Calculated properties

Compound & Space group & Theory & Hole mass (harmonic mean over directions) [m_e] \\
\hline
K₂SeSnTe & P2₁/m, no. 11 & HSE06 & 0.418 \\